First-principles data

Q: What does rev-vdW-DF2//r2SCAN+rVV10 give for the reaction OH* + imidazole → N2C3H3* + H2O on amorphous Al2O3 with 7.2 OH per nm² (1.11 nm² cell) (remark: r2SCAN+rVV10 missed its lab check on barriers; one patch of a glass that a learned potential made; other bonds change too; the slab has a lower form)?
A: The activation barrier (from the adsorbed state) is 1.53 eV and the transition-state energy (relative to the separated reactants) is 0.08 eV.

Task: estimate the HSE06-D3(BJ)//r2SCAN+rVV10 result for the etch step CH3Cl(g) → CH3 (on 1 O) + Cl (on 1 Mg) (CH3Cl breaking its C-Cl bond) on bare MgO(100) (1.41 nm² cell) (remark: not checked against measurements).
Answer: activation barrier (from the adsorbed state) 1.83 eV, transition-state energy (relative to the separated reactants) 1.36 eV, reverse barrier 1.85 eV and overall barrier (largest rise from any state to a later one) 1.83 eV

Task: estimate the RPBE//r2SCAN+rVV10 result for the reaction Al(CH3)3(g) + H* → Al(CH3)2* + CH4(g) (exchange with a surface group; the molecule's C atom bonds to the surface group's H atom, and the rest of the molecule stays on the surface) at a surface P atom on H-covered InP(001)-2×2 (one H on each dimer, 1.39 nm² cell) (remark: not checked against measurements).
Answer: activation barrier (from the adsorbed state) 0.70 eV, transition-state energy (relative to the separated reactants) 0.51 eV and reverse barrier (from the adsorbed products) 0.95 eV

Task: estimate the HSE06-D3(BJ)//r2SCAN+rVV10 result for the reaction O-H* + Hf(NMe2)4 → O-Hf(NMe2)3* + HNMe2 (first ligand exchange) on hydroxylated m-HfO₂(1̄11) (2.3 terminal OH nm⁻², 2.3 bridging OH nm⁻²) (surface supercell of 1.31 nm²) (remark: r2SCAN+rVV10 missed its lab check on barriers).
Answer: activation barrier (from the adsorbed state) 0.06 eV, transition-state energy (relative to the separated reactants) -3.09 eV and reverse barrier (from the adsorbed products) 0.35 eV

Q: What does HSE06-D3(BJ)//r2SCAN+rVV10 with a ωB97M-V cluster correction give for the reaction H2S(g) → SH* + H* (dissociative adsorption) at the two atoms of one dimer (bare Si and bare Si) on otherwise Cl-covered Si(001)-2×1 (2.36 nm² cell) (remark: r2SCAN+rVV10 missed its lab check on barriers)?
A: The activation barrier (from the adsorbed state) is 0.46 eV, the transition-state energy (relative to the separated reactants) is -0.77 eV and the reverse barrier is 2.08 eV.

Q: What does optB88-vdW//r2SCAN+rVV10 give for the reaction Mo(PhEt)2 → C16H19Mo* + H* (by C-H scission; Mo(PhEt)2 = bis(ethylbenzene)molybdenum) at a full inhibitor layer of 3-hexyne (bound by hexyne → C6H9* + ½ H2; 3.3 per nm²) on bare Mo(110) (1.54 nm² cell) (remark: not checked against measurements)?
A: The activation barrier (from the adsorbed state) is 2.28 eV.

Q: What does optB88-vdW//r2SCAN+rVV10 give for the reaction N-H* + Hf(MeCp)2Me(OMe) → N-Hf(MeCp)2Me* + MeOH (Hf(MeCp)2Me(OMe) = methoxo(methyl)bis(methylcyclopentadienyl)hafnium) on a-Si₃N₄ with 4.3 NH₂/nm² and 4.3 NH/nm² (supercell area of 1.16 nm²) (remark: r2SCAN+rVV10 missed its lab check on barriers; its edge-sharing tetrahedra may be unusually reactive; one patch of a glass that a learned potential made; the slab has a lower form)?
A: The activation barrier (from the adsorbed state) is 1.00 eV and the transition-state energy (relative to the separated reactants) is -0.23 eV.

Task: estimate the RPBE//r2SCAN+rVV10 result for the etch step (*Ge)3GeCl + H(g) → (*Ge)2GeHCl + *Ge• (H• breaking the Ge-Ge back bond) on Ge(111) whose top-layer Ge atoms each carry one Cl (cell area 1.25 nm²) (remark: r2SCAN+rVV10 missed its lab check on barriers; semilocal DFT tends to lower or remove radicals' barriers; the saddle may be that of another motion).
Answer: activation barrier (from the adsorbed state) 0.32 eV, transition-state energy (relative to the separated reactants) 0.37 eV and overall barrier (largest rise from any state to a later one) 0.37 eV

Task: estimate the HSE06-D3(BJ)//r2SCAN+rVV10 with a CCSD(T) cluster correction result for the reaction Cl* + H* → HCl(g) (recombinative desorption) at two neighbouring atoms of a step's edge (Ge-Cl and Ge-H) on otherwise H-passivated Si(001)-2×1 surface with non-rebonded SB steps (surface supercell of 4.73 nm²) (remark: r2SCAN+rVV10 missed its lab check on barriers; a spin crossing wasn't calculated; a state with two lone dangling bonds may have a lower, spin-polarized form; the saddle may be that of another motion).
Answer: activation barrier 2.31 eV and reverse barrier (from the adsorbed products) 0.08 eV

Task: estimate the rev-vdW-DF2//r2SCAN+rVV10 result for the reaction O-GaMe2* + NH3 → O-GaMe(NH2)* + CH4 (co-reactant's ligand exchange; following O-H* + GaMe3 → O-GaMe2* + CH4; the grafted Ga is bonded to one O and one OH of the surface) on alpha-cristobalite SiO₂ (101) surface, single silanol coverage 4.9 /nm² (surface supercell of 1.63 nm²) (remark: r2SCAN+rVV10 missed its lab check on barriers).
Answer: activation barrier (from the adsorbed state) 1.24 eV, transition-state energy (relative to the separated reactants) 0.28 eV and reverse barrier (from the adsorbed products) 0.77 eV

Q: What does HSE06-D3(BJ)//r2SCAN+rVV10 give for the reaction GeH4(g) → GeH3* + H* (dissociative adsorption; GeH3 goes to the Ge atom and H to the Si atom) at the two atoms of one dimer (bare Si and bare Ge) on clean Si₀.₇₅Ge₀.₂₅(001)-(2×1), coherently strained to the Si lattice constant (−1.0%) (surface supercell of 2.36 nm²) (remark: r2SCAN+rVV10 missed its lab check on barriers; one random arrangement of the alloy; other bonds change too)?
A: The activation barrier (from the adsorbed state) is 0.47 eV, the transition-state energy (relative to the separated reactants) is -0.13 eV and the overall barrier (largest rise from any state to a later one) is 0.47 eV.

Q: What does rev-vdW-DF2//r2SCAN+rVV10 give for the reaction Zn(CH3)2(g) → ZnCH3* + CH3* (dissociative adsorption; ZnCH3 goes to the As atom and CH3 to the Ga atom) at two bonded surface atoms (bare Ga and bare As) on clean GaAs(110) surface (surface supercell of 1.35 nm²) (remark: r2SCAN+rVV10 missed its lab check on barriers; a barrierless path may exist; a lower path may exist)?
A: The activation barrier (from the adsorbed state) is 0.06 eV, the transition-state energy (relative to the separated reactants) is -0.23 eV, the reverse barrier is 0.85 eV and the overall barrier (largest rise from any state to a later one) is 0.06 eV.

Task: estimate the rev-vdW-DF2//r2SCAN+rVV10 result for the ligand transfer O* + SOCl2 → O-SOCl* + Cl*, which hands Cl to a top Ti atom (originally bonded to 5 O) on adsorbate-free rutile-type TiO₂(110) (cell area 1.15 nm²) (remark: not checked against measurements; sensitive to the slab's thickness).
Answer: activation barrier (from the adsorbed state) 0.20 eV, transition-state energy (relative to the separated reactants) -0.64 eV, reverse barrier 1.08 eV and overall barrier (largest rise from any state to a later one) 0.20 eV

Task: estimate the r2SCAN+rVV10 result for the reaction Si-Si + HF → Si-F + H-Si of one molecule with one Si-Si bond in silicon-rich amorphous SiN:H containing 13 at.% hydrogen (modeled as Si₅₂N₅₆H₁₆) (for the bond with the lowest-energy transition state found) (remark: barely checked against measurements; the glass is a bond-switching model; probably about 0.2 eV too low, to judge by coupled cluster on molecules).
Answer: activation barrier (from the molecule's lowest state beside the bond) 0.95 eV

Task: estimate the rev-vdW-DF2//r2SCAN+rVV10 result for the reaction HfCp2Me2 → C12H15Hf* + H* (by C-H scission; HfCp2Me2 = bis(cyclopentadienyl)dimethylhafnium) on bare Pt(111) (1.07 nm² cell) (remark: r2SCAN+rVV10 missed its lab check on barriers; a lower, reacted state exists; its electronic state is in doubt).
Answer: activation barrier (from the adsorbed state) 0.29 eV

Q: What does HSE06-D3(BJ)//r2SCAN+rVV10 give for the reaction EtOH → OEt* + H* (by O-H scission; EtOH = ethanol) on a-WO₃ with 4.1 OH/nm² (W native oxide model) (supercell area of 1.46 nm²) (remark: r2SCAN+rVV10 missed its lab check on barriers; one patch of a glass that a learned potential made)?
A: The activation barrier (from the adsorbed state) is 1.17 eV and the transition-state energy (relative to the separated reactants) is 0.30 eV.

Task: estimate the r2SCAN+rVV10 result for the reaction SiH4(g) → SiH3* + H* (dissociative adsorption) at the two atoms of one dimer (bare Si and bare Si) on clean Si₀.₂₅Ge₀.₇₅(001)-(2×1), coherently strained to the Si lattice constant (−3.0%) (surface supercell of 2.36 nm²) (remark: this method missed its lab check on barriers; one random arrangement of the alloy).
Answer: activation barrier (from the adsorbed state) 0.28 eV, transition-state energy (relative to the separated reactants) -0.08 eV, reverse barrier 2.11 eV and overall barrier (largest rise from any state to a later one) 0.28 eV

Q: What does HSE06-D3(BJ)//r2SCAN+rVV10 give for the reaction Cl* + H* → HCl(g) (recombinative desorption) at neighbouring atoms of two dimers in one row (Si-Cl and Si-H) on Si(001)-(2×1) with H on the surrounding sites and one subsurface C atom right under the reaction site (surface supercell of 2.36 nm²) (remark: r2SCAN+rVV10 missed its lab check on barriers; the saddle may be that of another motion)?
A: The activation barrier is 3.08 eV, the reverse barrier (from the adsorbed products) is 0.07 eV and the overall barrier (largest rise from any state to a later one, desorption included) is 3.29 eV.

Task: estimate the rev-vdW-DF2//r2SCAN+rVV10 result for the reaction SiMe3(NMe2) → SiMe3* + NMe2* (with further changes of bonds; SiMe3(NMe2) = (dimethylamino)trimethylsilane) on bare C54-TiSi2(001) (1.57 nm² cell) (remark: r2SCAN+rVV10 missed its lab check on barriers; includes a rearrangement of the surface; the slab has a lower form).
Answer: activation barrier (from the adsorbed state) 0.83 eV

Q: What does ωB97M-V//r2SCAN+rVV10 give for the reaction AlCH3(g) + NH2* → NH(AlH(CH3))* (insertion in a surface bond) at a surface Ga atom on otherwise H-covered GaN(0001) (H on three top atoms in four, a neighbouring Ga bears H, 1.05 nm² cell) (remark: not checked against measurements; a higher saddle may lie on the way; the surface rearranged as it relaxed)?
A: The activation barrier (from the adsorbed state) is 2.34 eV, the transition-state energy (relative to the separated reactants) is -1.27 eV and the reverse barrier is 1.97 eV.

Task: estimate the rev-vdW-DF2//r2SCAN+rVV10 result for the reaction Mo(MeCp)(CO)2(NO) → Mo(MeCp)(CO)(NO)* + CO (Mo(MeCp)(CO)2(NO) = dicarbonyl(methylcyclopentadienyl)(nitrosyl)molybdenum) on Cu2O(100) with 5.6 bridging OH per nm² (a model of copper's native oxide) (1.43 nm² cell) (remark: r2SCAN+rVV10 missed its lab check on barriers).
Answer: activation barrier (from the adsorbed state) 1.56 eV and transition-state energy (relative to the separated reactants) 0.84 eV

Task: estimate the r2SCAN+rVV10 result for the reaction CCTBA → Co2(CO)5(C6H10)* + CO* (CCTBA = dicobalt hexacarbonyl tert-butylacetylene) on clean (0001) surface of ruthenium (supercell area of 1.01 nm²) (remark: this method missed its lab check on barriers; a lower path may exist; the adsorbed molecule has a nearly broken bond).
Answer: activation barrier (from the adsorbed state) 0.38 eV

Task: estimate the r2SCAN+rVV10 result for the reaction Ru(tmm)(CO)3 → Ru(tmm)(CO)2* + CO* (Ru(tmm)(CO)3 = tricarbonyl(trimethylenemethane)ruthenium) at a full inhibitor layer of acetylacetone (enol) (bound by Hacac → C5H7O2* + ½ H2; 3.4 per nm²) on clean (100)-oriented TiN surface (supercell area of 1.78 nm²) (remark: not checked against measurements; from a constrained structure, not a true saddle; its electronic state is in doubt).
Answer: activation barrier (from the adsorbed state) 3.20 eV

Q: What does HSE06-D3(BJ)//r2SCAN+rVV10 give for the reaction C6H6N* + H2 → aniline + H* at a full inhibitor layer of aniline (bound by aniline + OH* → C6H6N* + H2O; 3.9 per nm²) on amorphous Ta₂O₅ with 4.7 OH per 100 Å² of surface (supercell area of 1.27 nm²) (remark: r2SCAN+rVV10 missed its lab check on layers' densities and losses; one patch of a glass that a learned potential made; the slab has a lower form)?
A: The activation barrier (from the adsorbed state) is 1.30 eV, the transition-state energy (relative to the separated reactants) is 1.22 eV, the reaction energy (from the separated reactants to the adsorbed products) is 0.70 eV, the reaction energy (from the separated reactants to the separated products) is 1.57 eV and the desorption energy of the gaseous product is 0.87 eV.

Task: estimate the r2SCAN+rVV10 result for the reaction As (second layer) + Si (top layer) → As (top layer) + Si (second layer) (direct exchange between the top two layers; the two bonded atoms swap places directly, with no adatom or vacancy to help) on clean Si(001)-(2×1) under +3.0% biaxial strain (surface supercell of 2.51 nm²) (remark: not checked against measurements; a bare dimer is flat rather than buckled in some state; a higher saddle may lie on the way; a structure isn't fully relaxed; its electronic state is in doubt; on this stretched face a flat dimer may be lower).
Answer: activation barrier 1.26 eV and reverse barrier (from an intermediate) 2.18 eV

Q: What does r2SCAN+rVV10 give for the reaction Si-C + H2O → Si-OH + H-C of one molecule with one Si-C bond in hydrogenated amorphous silicon carbonitride (SiCN:H) with 21% H (modelled as Si46N32C26H28) (mean over 3 typical bonds) (remark: barely checked against measurements; the glass is a bond-switching model; this glass's gap and easiest reactions may be those of defects; probably about 0.2 eV too low, to judge by coupled cluster on molecules; many such bonds gave no path; at some sites it includes the molecule's move from another atom, where it may react more easily)?
A: The activation barrier (from the molecule's lowest state beside the bond) is 1.44 eV.

Q: What does rev-vdW-DF2//r2SCAN+rVV10 give for the ligand transfer F* + SiHCl(CH3)2 → Cl* + SiHF(CH3)2, which hands Cl to a top Zr atom (originally bonded to 6 F) on beta-ZrF₄ (100) (cell area 1.54 nm²) (remark: r2SCAN+rVV10 missed its lab check on barriers)?
A: The activation barrier (from the adsorbed state) is 0.82 eV, the transition-state energy (relative to the separated reactants) is 0.10 eV, the reverse barrier (from the adsorbed products) is 0.79 eV and the overall barrier (largest rise from any state to a later one, desorption included) is 0.82 eV.